Computed values

BaIn2O4 (space group Pnma, No. 62), Sn replacing In by a hydrogen-like model (on r²SCAN+rVV10's band mass) (remark: a hydrogen-like estimate) → depth of the defect donor level from the conduction band edge (HSE06 hybrid functional) 0.02 eV, HSE06-calculated depth ΔE of the deepest defect level from the closer of E_c and E_v 0.02 eV
Na2SnSe2 (space group Pnma, No. 62), H in an interstitial position by the study of a defect in HSE06 (on r²SCAN+rVV10's structures) → depth of the defect donor level from the conduction band edge (HSE06 hybrid functional) 0.78 eV, HSE06-calculated depth ΔE of the deepest defect level from the closer of E_c and E_v 0.78 eV
cubic BAs, H in an interstitial position by the study of a defect in HSE06 (on r²SCAN's structures) → depth of the defect donor level from the conduction band edge (HSE06 hybrid functional) 0.98 eV, acceptor transition level of the defect above the valence band maximum (HSE06) 1.16 eV, HSE06-calculated depth ΔE of the deepest defect level from the closer of E_c and E_v 0.85 eV